First-principles data

Within r²SCAN, BaCa2WN4 (space group #61) is found to have a calculated energy gap of 2.97 eV. Within r²SCAN, Zr4NiAg (space group P4/mcc) is found to have a magnitude of the Ni quadrupole coupling constant of 6.83 MHz, a maximum nickel nuclear quadrupole resonance (NQR) frequency of 3.41 MHz, an electric field gradient Vzz at Ag of -2.66 ×10²¹ V/m² and an EFG asymmetry (Ag) of 0.00.